Task: estimate the GGA-PBEsol result for sulfur at the phosphorus position (SP) in Be₂GeSiP₄ (I4̄) (substituted fraction x = 1/16).
Answer: substitutional energy 0.20 eV

Task: estimate the HSEsol result for a PtRu₄Sc₅(101) slab (P4/mmm) (film 9.4 angstroms in thickness).
Answer: workfunction 3.46 eV

Q: What does HSE06 hybrid DFT give for a neutral aluminum antisite on the gallium site (AlGa) (site 1 of 2) in Al₃Ga₄As₇ (P1) (42-atom supercell)?
A: The calculated widest DOS gap near the Fermi level EF is 2.069 eV and the calculated energy gap between occupied and unoccupied states is 2.069 eV.

Q: What does GGA-PBEsol give for the (10-10) surface of Ba2TiMnSe6 (P-3m1) (18.0 Å film) (remark: not the ground state)?
A: The electronic DOS in a window of about ±0.2 eV centered on the Fermi energy is 0.326 states/eV per atom, the spin polarization P close to the Fermi level is -3.45 % and the maximum site-projected spin moment is 2.686 μB.

Q: What does GGA-PBEsol give for a BiPd₄As₃(010) slab (Imm2) (film 12.0 angstroms in thickness)?
A: The electronic DOS in a window of about ±0.2 eV centered on the Fermi energy is 0.491 states/eV per atom.

Q: What does GGA-PBEsol give for InCdCsP₂ (C2/m)?
A: The electron band mass is 0.16 mₑ.

Q: What does r2SCAN meta-GGA give for an Au₄Ti(101) slab (I4/m) (film 13.5 angstroms in thickness)?
A: The γ_surf is 1.55 J m⁻².

Task: estimate the HSE06 hybrid DFT result for a CuPd₂Sc₃(110) slab (P4/mmm) (film 9.2 angstroms in thickness) (remark: doubtful).
Answer: electronic DOS in a window of about ±0.2 eV centered on the Fermi energy 0.504 states/eV per atom

Task: estimate the r2SCAN meta-GGA result for neutral interstitial oxygen (Oᵢ) in Bi₄Sc₅Te (I4/m) (30-atom supercell, referenced to the pure elements).
Answer: defect formation energy -2.96 eV

Task: estimate the SCAN+rVV10 result for an InCuCoNb(110) slab (F4̄3m) (film 10.8 angstroms in thickness).
Answer: calculated E_gap 0.00 eV

Q: What does MS0 give for the (100) surface of La2Pd2Sn (P4/mbm) (11.7 Å film)?
A: The workfunction is 2.54 eV.

Task: estimate the rVV10 result for a two-dimensional (2D) nanosheet of TaS₅ (P2₁/m) (1L nanosheet).
Answer: energy of cleavage 0.34 J m⁻²

Task: estimate the DFT-LDA result for a Zn₃Cd₂S₄Se(100) slab (Imm2) (film 7.9 angstroms in thickness).
Answer: calculated E_gap 1.73 eV

Q: What does SevenNet-0 (machine-learned potential) give for Nb₂Zr₂CN₃ (R3m)?
A: The Hill-averaged shear modulus GH is 89.97 GPa, the E_VRH is 243.1 GPa, the C11 is 382.3 GPa, the C12 is 199.9 GPa, the C13 is 229.4 GPa and the C33 is 365.1 GPa.

Q: What does SCAN+rVV10 give for a (101) slab of Zn₂Cu₄Ca (~8 Å thick, indexed on the ordered crystal's axes)?
A: The workfunction is 4.50 eV.

Task: estimate the r2SCAN meta-GGA result for Ag₈Sb (I4/mmm).
Answer: lattice parameter along the a axis 8.784 Å, lattice parameter c 4.242 Å, ρ 9.992 g cm⁻³, mean nearest-neighbour distance 2.882 Å and separation of the closest pair of atoms 2.848 Å